Computed values

RPBE on rescaled r²SCAN geometries run on NiAl [Pm-3m], Br trapped at a vacancy of Ni (remark: not checked against measurements; the small cell strains the interstitial, raising its energy) finished: base-10 logarithm of the number of vacancies per host atom needed to bind half of the bromine atoms at 100 °C = -48.1, base-10 logarithm of the number of vacancies per host atom needed to bind half of the bromine atoms at 400 °C = -26.6, base-10 logarithm of the number of vacancies per host atom needed to bind half of the bromine atoms at 800 °C = -16.7
RPBE on rescaled r²SCAN geometries run on CuAl2 [I4/mcm], Br trapped at a vacancy of Cu (remark: not checked against measurements; the small cell strains the interstitial, raising its energy) finished: base-10 logarithm of the number of vacancies per host atom needed to bind half of the bromine atoms at 100 °C = -16.2, base-10 logarithm of the number of vacancies per host atom needed to bind half of the bromine atoms at 400 °C = -9.7, base-10 logarithm of the number of vacancies per host atom needed to bind half of the bromine atoms at 800 °C = -6.7